First-principles data

At the r²SCAN level, Mn at the (10-11)[1-210] symmetric tilt grain boundary of hcp Ru (substituting on the most open Ru site, one solute atom per 0.66 nm²) (remark: this method missed its lab check) shows a solute segregation energy, referenced to a substitutional site in bulk Ru (negative values favour segregation) of -0.05 eV.